Simulation summary

RhMn$_3$Ag$_2$ (space group Amm2) by hybrid DFT (HSE06) (remark: not the ground state) => theoretical band gap 0.00 eV